Calculated properties

Compound, System, Theory, Remark, ¹¹⁵In C_Q [MHz], Electric field gradient asymmetry parameter
In-Zn-O in the amorphous phase (In:Zn at. ratio 2:1), "In atom (bonded to 5 O; 3.90 Å from the defect) at interstitial H (charge -1; as H on metal; nearest metals Zn at 1.7 Å, In at 2.0 Å, Zn at 2.5 Å, In at 3.1 Å and In at 3.3 Å)", DFT-r2SCAN, "such values missed their lab check, which had only other elements; a learned potential made the glass; usually not the lowest form at this charge; includes a lasting rearrangement of the glass", 189, 0.66
amorphous In-Ga oxide (In:Ga = 2:1), "In atom (bonded to 6 O; 2.48 Å from the defect) at an O vacancy (charge +2; the missing O was bonded to 2 In and 1 Ga; nearest metals Ga at 2.0 Å, In at 2.3 Å, In at 2.5 Å, Ga at 2.7 Å and In at 3.0 Å)", DFT-r2SCAN, "such values missed their lab check, which had only other elements; a learned potential made the glass", -232, 0.82